First-principles data

When monoclinic GeO2(001) surface (d_slab = 7.0 Å) is calculated with rigid-ion Morse (force field), the specific surface energy is 2.00 J m⁻².

When CsBF4(001) surface (#62) (d_slab = 11.5 Å) is calculated with HISS (remark: doubtful: it includes the strain energy of another functional's geometry), the specific surface energy is 0.10 J m⁻².

When a (100)-oriented surface of avogadrite (KBF4) (#62) (d_slab = 13.0 Å) is calculated with r²SCAN+rVV10, the specific surface energy is 0.36 J m⁻².

When ScRh4(110) surface (#87) (d_slab = 12.9 Å) is calculated with rev-vdW-DF2 (remark: doubtful: it includes the strain energy of another functional's geometry), the specific surface energy is 2.81 J m⁻².

We ran r²SCAN+SOC on Sc3Pt2Sn3(10-10) surface (#189) (d_slab = 6.4 Å) (remark: doubtful: it includes the strain energy of another functional's geometry) and found that its specific surface energy is 1.45 J m⁻².

We ran HSE06 hybrid DFT on the (001) surface of La3GeS2 (Immm) (6.3 Å film) (remark: doubtful: it includes the strain energy of another functional's geometry) and found that its specific surface energy is 0.88 J m⁻².

When Ru2PtNiAl4(11-20) surface (#166) (d_slab = 4.2 Å) is calculated with r2SCAN meta-GGA, the specific surface energy is 2.15 J m⁻².

We ran WC on a (101)-oriented surface of VO2(R) (d_slab = 4.8 Å) (remark: doubtful: it includes the strain energy of another functional's geometry) and found that its specific surface energy is 1.01 J m⁻².